Simulation summary

EAM (force field) predicts that CoNi2Cu in R3m (-1.2% uniaxial strain along [11-20]) has a strain energy per atom of 1.092 meV/atom and an axial stress under uniaxial loading (tensile positive) of -2.672 GPa.
PBE gives ordered Ga0.5Al1.5O3 in R3 (uniaxially strained by -2% along [0001]) a strain energy per atom of 4.423 meV/atom and an axial stress under uniaxial loading (tensile positive) of -7.487 GPa.